First-principles data

At the HSE06 level, Se on As's site in In3AlAs4 [P-43m] (an ordered alloy) shows a distance from the Se atom to its nearest neighbour, Al (charge +1) of 2.53 Å and a displacement of the Se atom from the lattice site (charge +1) of 0.00 Å.